formula & symmetry & theory & volume-normalized absorption cross-section of a small spherical particle in water, averaged over λ = 400–700 nm [μm² per μm³] \\
\hline
In$_{2}$OSc$_{4}$ & I4/mmm & DFT (r2SCAN) & 19.9 \\